First-principles data

intermetallic WNbMo3 in R3m, No. 160
functional: LAK
volume per atom: 17 Å³ per atom

Li2GaBS4 in I-4, No. 82
functional: MACE-MPA-0+D3(BJ) (machine-learned potential)
E_f: -1.0 eV atom⁻¹

Sr3GaPO3 in P6_3/mmc, No. 194
functional: PBEsol
volume per atom: 22 Å³ per atom

intermetallic FeCo4Pd in P3m1, No. 156
functional: SevenNet-l3i5 (machine-learned potential)
lowest q = 0 optical phonon frequency ν_opt (minus sign if imaginary): 59.22 cm-1

Ca4Pd4ZnCd in C2/m
functional: PET-OMat-S (machine-learned potential)
E_f: -0.7 eV atom⁻¹

AgTlGeBr6 in P312, No. 149
functional: SevenNet-l3i5 (machine-learned potential)
volume per atom: 34 Å³ per atom

intermetallic TiCu2 in Fd-3m, No. 227
functional: EAM (force field)
Debye temperature Θ_D from the average sound velocity: 387.8 K

mercury nitride (HgN2) in C2/m, No. 12
functional: MGGAC
conduction-band effective mass: 0.12 m₀

Li2CdSiSeSTe2 in Cm, No. 8
functional: r2SCAN+D3(BJ)
remark: doubtful
static relative permittivity: 9

MgIn2SeS3 in P1, No. 1, uniaxial strain ∥ [100]: +1.2%
functional: r2SCAN0+SOC
calculated bandgap energy: 3.6 eV

intermetallic Ba2Mg3Ag in R-3m, No. 166
functional: rev-vdW-DF2
E_f: -0.2 eV atom⁻¹

BVO4 in I-4, No. 82
functional: HSE06
calculated E_g (direct): 4.627 eV